thermal ALD of CoSi2 on Si-terminated CoSi2(111) from CoCp(CO)2, then Si2Cl6, then H2, doses: 10 Pa for 2 s then 100 Pa for 10 s then 100 Pa for 10 s, with 5 s purges by a mean-field microkinetic model on RPBE//rev-vdW-DF2 (worse than guessing on published processes) (remark: this model missed its lab check; growth from the precursor alone may be false; the model has no sink for the precursor's carbon, so any that stays limits growth; no growth of CoSi2; that may be false, as this functional puts deposition too far uphill) → net Co gain per ALD cycle at a substrate temperature of 400 °C 0.00 atoms/nm², net Si gain per ALD cycle at a substrate temperature of 400 °C 0.00 atoms/nm²
thermal ALD of CoSi on Co/Si-terminated CoSi(100) from Co(CO)3(NO), then SiH3N(CH3)2, doses: 10 Pa for 2 s then 100 Pa for 10 s, with 5 s purges by a mean-field microkinetic model on optB88-vdW//rev-vdW-DF2 (worse than guessing on published processes) (remark: this model missed its lab check; growth from the precursor alone may be false; the model has no sink for the precursor's carbon, so any that stays limits growth; saturation is unsure, as dense layers rebuild the surface; no growth of CoSi, with solid SiO2 favoured; that may be false, as this functional puts deposition too far uphill) → net Co gain per ALD cycle at a substrate temperature of 100 °C 0.00 atoms/nm², net Si gain per ALD cycle at a substrate temperature of 100 °C 0.00 atoms/nm²